Computed values

According to DFT-LDA, MgHfIrGa (F-43m) has a ΔEf of -0.55 eV atom⁻¹.
According to hybrid DFT (HSE06), GaAlBAs3 (Imm2) (remark: without LO-TO splitting) has a maximum zone-center phonon frequency (no LO-TO splitting) of 603 cm^-1.
At the DFT (PBEsol) level, MgIn₂SeSTe₂ (P1, No. 1) shows a V/N of 30.6 Å³/atom.
At the DFT (r2SCAN) level, NbAu₅ (Cmmm, No. 65) (remark: without LO-TO splitting) shows a maximum zone-center phonon frequency (no LO-TO splitting) of 164 cm^-1.
At the evGW@r2SCAN level, InB₃N₄ (Cm, No. 8) shows a calculated minimum direct band gap of 1.912 eV.
At the r2SCAN+rVV10 level, PbO (Pnma, No. 62) (remark: doubtful) shows a maximum first-shell O–neighbour separation r_max of 2.354 Å.
According to BEEF-vdW, Ge₄S₇O (Cm, No. 8) has an orientationally averaged effective hole mass (harmonic average) of 0.575 m₀.
According to DFT (r2SCAN), Na2TaBiO6 (R3) (-1.6% biaxial strain in the (10-10) plane) has a c-axis lattice parameter of 13.60 Å, a mass per unit volume of 7.279 g cm⁻³, a ⟨dNN⟩ of 2.044 Å, a distance from sodium to the closest atom in its first coordination shell of 2.291 Å, a maximum first-shell Na–neighbour separation r_max of 2.309 Å and a lattice strain perpendicular to the (101̄0) planes of 1.191 %.
At the TPSS level, LuTaO₄ (I4₁/a, No. 88) (remark: doubtful: it includes the strain energy of another functional's geometry) shows a ΔE (vs. C2/c phase) of 14.84 meV per atom.
At the hybrid DFT (HSE06) level, Na₂ZnSiTe₄ (I4̄, No. 82) shows a calculated electronic band gap of 2.55 eV.
At the DFT (r2SCAN) level, Y₃PdCu₂ (P4/mmm, No. 123) shows a ΔEf of -0.45 eV atom⁻¹.
According to LAK, Co3CuAl4 (P4/mmm) (remark: doubtful: it includes the strain energy of another functional's geometry) has a ΔEf of -0.36 eV atom⁻¹.
At the DFT (r2SCAN) level, TiS (P63/mmc) (-0.8% biaxial strain in the (10-10) plane) shows an avg. Fermi velocity vF of 2.788 10⁵ m/s, an energy relative to the unstrained structure of 1.427 meV per atom and an average in-plane normal stress (+ tensile, − compressive) of -2.028 GPa.
According to OFR2, Zr₂InN (P6₃/mmc, No. 194) has a V/N of 17.2 Å³/atom.
At the PET-OMAD-S (machine-learned potential) level, In₂Al₃Sb₅ (I4̄m2, No. 119) shows a V/N of 31.2 Å³/atom.
According to PET-MAD-S 1.6 (machine-learned potential), MgSiAs2 (Pna21) has a V/N of 23.6 Å³/atom.
According to DFT (PBEsol), Be4Zn3CdSe8 (P1) has an average ε∞ of 6.749 and a mean long-wavelength refractive index of 2.598.
At the MACE-MPA-0+D3(BJ) (machine-learned potential) level, YHBrI (P6₃mc, No. 186) shows a V/N of 24.2 Å³/atom.
According to DFT (r2SCAN), Na₂Li₂Cd₂Se₃S (C2, No. 5) (remark: without LO-TO splitting) has a maximum zone-center phonon frequency (no LO-TO splitting) of 374 cm^-1.
At the DFT-LDA level, LaScPd2 (P4/mmm) (remark: doubtful: it includes the strain energy of another functional's geometry) shows a ΔEf of -0.77 eV atom⁻¹.
At the DFT (r2SCAN) level, Hf₂Nb₂CN₃ (Pmmm, No. 47) shows a D(E) averaged from about 0.2 eV below to about 0.2 eV above EF of 0.367 states/eV per atom.
According to SevenNet-0 (machine-learned potential), LiSnP (R-3m) has a V/N of 21.1 Å³/atom.
According to hybrid DFT (HSE06), CaBi₂ (P2₁/m, No. 11) (at the lattice parameters of CaSb₂) (remark: doubtful: a control may not isolate what it is meant to, or may not be quite as described; without LO-TO splitting) has a maximum zone-center phonon frequency (no LO-TO splitting) of 194 cm^-1.
According to MN12-SX, Pb₂LaNbO₆ (I4/m, No. 87) has a calculated minimum direct band gap of 3.114 eV.
At the TM level, NiAg₂Cu₃ (P2/m, No. 10) (remark: doubtful: the cell isn't fully relaxed) shows a D(E) averaged from about 0.2 eV below to about 0.2 eV above EF of 0.419 states/eV per atom.
According to DFT-LDA, AuSnSb₂ (Cmmm, No. 65) has a D(E) averaged from about 0.2 eV below to about 0.2 eV above EF of 0.462 states/eV per atom and an avg. Fermi velocity vF of 9.309 10⁵ m/s.
At the mBEEF level, CaCo₃SnGe (P6̄m2, No. 187) shows a D(E) averaged from about 0.2 eV below to about 0.2 eV above EF of 0.635 states/eV per atom.
According to PET-OMAD-S+D3(BJ) (machine-learned potential), HfZr₂S₂Se₄ (P3m1, No. 156) has a ΔEf of -1.45 eV atom⁻¹.
According to DFT (r2SCAN), HgCd₃S₂Te₂ (P3m1, No. 156) (at the lattice parameters of HgZn₃S₂Te₂) (remark: without LO-TO splitting) has a maximum zone-center phonon frequency (no LO-TO splitting) of 336 cm^-1.
According to GW (G0W0 from r2SCAN), Mg₃Cd₃Se₂Te₄ (P3m1, No. 156) (-1% biaxial strain parallel to (0001)) has a calculated minimum direct band gap of 2.002 eV.
At the TASK level, Mg₂CdZnS₄ (I4̄2m, No. 121) shows a calculated electronic band gap of 4.07 eV.
According to DFT-LDA, Pb₄Sn₂SeSTe₄ (Cm, No. 8) (remark: doubtful: the gap is so narrow that the bands may be inverted) has a me* of 0.11 m₀.